Calculated properties

1. Ir(C2H4)2(acac) on Ir(211) with 6.6 CH3 nm⁻² preadsorbed, 1.82 nm² cell, acac: acetylacetonate: RPBE//rev-vdW-DF2 (remark: the same calculation in rev-vdW-DF2 missed its lab check on clean surfaces; it may split as it lands; it binds differently on the clean surface) change in adsorption energy relative to the clean surface (positive = weaker binding) 0.87 eV
2. Si2H6 on Co/Si-terminated CoSi(100) with preadsorbed acac (2.6 nm⁻²), 1.56 nm² cell, acac: acetylacetonate: r2SCAN+rVV10//rev-vdW-DF2 (remark: the same calculation in rev-vdW-DF2 missed its lab check on clean surfaces; the surface itself rearranges; the layer rearranges into a higher form than its reference, and a lower one may exist; it may split as it lands; an adsorbed state may be short-lived; the slab's lower magnetic state isn't used; the clean surface's cell may differ in width) change in adsorption energy relative to the clean surface (positive = weaker binding) 1.97 eV